Task: estimate the HSE06 hybrid DFT result for the (001) Ga$_2$In$_3$Mg$_4$ surface in C2/m (8.9 Å thick layer) (remark: doubtful: it includes the strain energy of another functional's geometry).
Answer: E$_{surf}$ 0.63 J m-2

Task: estimate the r2SCAN meta-GGA result for Cd$_3$MgAsSe$_2$I in P1.
Answer: calculated band gap E$_g$ 1.38 eV

Q: What does HSE06 hybrid DFT give for the (100) SnNbHf surface in I4/mmm (4.0 Å thick layer)?
A: The E$_{vac}$ − E$_F$ is 4.07 eV.

Q: What does DFT (PBEsol) give for neutral antisite aluminum on the germanium sublattice (Al$_{\mathrm{Ge}}$) in GeAl$_2$O$_4$ in Ama2 (42-atom supercell, elemental reference states)?
A: The defect formation energy is -1.05 eV.